Crystal & Symmetry & Case & Functional & Remark & Result \\
\hline
amorphous 1:3:2 indium-gallium-zinc oxide & - & O atom (neighbours Ga at 1.83 Å (which has 4 O), Ga at 1.87 Å (4 O), In at 2.30 Å (6 O)), defect-free, quenched sample 3 & LAK ΔSCF on r2SCAN geometries & not checked against measurements; a learned potential made the glass & ΔEB(O 1s) with respect to the pristine-film O average 0.10 eV \\
low-density amorphous InGaZnO₄ (5.24 g/cm³) & - & O atom (neighbours Ga at 1.77 Å (which has 4 O), Zn at 1.96 Å (4 O), Zn at 1.97 Å (4 O); 2.96 Å from the defect) at an O vacancy holding one H (charge +1; as H on metal; the missing O was bonded to 2 Ga and 1 Zn; nearest metals Ga at 1.8 Å, Zn at 2.0 Å, Ga at 2.7 Å, Zn at 3.1 Å and Zn at 3.6 Å) & LAK ΔSCF on r2SCAN geometries & not checked against measurements; a learned potential made the glass; without the cell's charged background, about 0.2 eV higher per unit of positive charge & ΔEB(O 1s) with respect to the pristine-film O average 0.28 eV \\
metal-insulator-metal stack of monoclinic (010) ZrO₂ with (001) TiN electrodes and an additional oxygen dose of 5.5 × 10¹⁴ atoms/cm² & - & O atom (bonded to 1 Ti at 1.77 Å and 1 Zr at 1.99 Å with an angle of 143°; 3.9 Å from the defect's centre; 1.8 Å into the monoclinic ZrO2(010) from the electrode's outer plane) at Al on Zr's site (3.4 Å into the monoclinic ZrO2(010) from the electrode's outer plane) in a stack & PBEsol ΔSCF on r2SCAN geometries & atoms' shifts narrowly missed their lab check; one small model of the interface; includes a wider rearrangement of the stack; atoms move off their sites & EB(O 1s, with defect) − EB(O 1s, same atom without defect) -0.63 eV; initial-state O 1s binding energy shift relative to the same atom in the defect-free structure -0.42 eV; core-hole screening contribution to the O 1s shift with respect to the same atom in the absence of the defect -0.21 eV \\
amorphous In-Ga oxide (In:Ga = 3:1) & - & O atom (of a hydroxyl; neighbours In at 2.17 Å (which has 5 O), In at 2.32 Å (6 O), In at 2.37 Å (6 O); H at 0.978 Å; 0.98 Å from the defect) at interstitial H (charge -1; as a hydroxyl; nearest metals In at 2.6 Å, In at 2.7 Å, In at 2.8 Å, In at 2.9 Å and In at 3.1 Å) & HSE06 ΔSCF on r2SCAN geometries & a learned potential made the glass; it may ionize in a larger cell; metals trap two of the electrons, and in HSE06 such forms are almost never as stable as charge +1; without the cell's charged background, about 0.2 eV higher per unit of positive charge & ΔEB(O 1s) with respect to the pristine-film O average 1.70 eV \\
4H-SiC & P6₃mc & O–O complex (O(C)–O(C)), 4H polytype, charge +2, on the C site with 4 Si at 1.88 to 1.90 Å, atom: O with 3 Si at 1.80 to 1.83 Å, part of the defect & PBEsol ΔSCF on r2SCAN geometries & such values missed their lab check & O 1s core-level shift with respect to O_C in the +2 charge state -0.54 eV \\
amorphous 1:1:4 indium-gallium-zinc oxide & - & O atom (of a hydroxyl; neighbours Zn at 2.00 Å (which has 4 O), Zn at 2.03 Å (4 O), Zn at 2.08 Å (6 O); H at 1.002 Å; 1.0 Å from the defect) at interstitial H (charge +1; as a hydroxyl; nearest metals Zn at 2.4 Å, Zn at 2.4 Å, Zn at 2.5 Å, Zn at 2.7 Å and Zn at 2.8 Å) & LAK ΔSCF on r2SCAN geometries & a learned potential made the glass; without the cell's charged background, about 0.2 eV higher per unit of positive charge & ΔEB(O 1s) with respect to the pristine-film O average 0.98 eV \\
clean Si(100)-p(2×2) with buckled dimers & - & O atom (bonded to H and Si, and to Si of the surface) of intact adsorbed SiMe3(OH), coverage 0.85 per nm² & HSE06 ΔSCF on r2SCAN+rVV10 geometries & not checked against measurements; at best metastable, as a reacted form is lower & core-level O 1s binding-energy shift (relative to O bonded to H and Si in gaseous SiMe3(OH)) 0.92 eV \\
a-Al₂O₃/a-InGaZnO₄ stack & - & O atom (bonded to 3 Al at 1.74 to 1.90 Å; 2.5 Å from the defect's centre; 5.1 Å into the amorphous Al2O3 from the interface) at an O vacancy (charge 0; 5.1 Å into the amorphous Al2O3 from the interface) in a stack & r2SCAN ΔSCF on HSE06 geometries & atoms' shifts narrowly missed their lab check; one small model of the interface; the band offset between the layers probably has the wrong sign & O 1s chemical shift from the average binding energy in the bulk-like region of the amorphous InGaZnO₄ in the absence of the defect -0.02 eV \\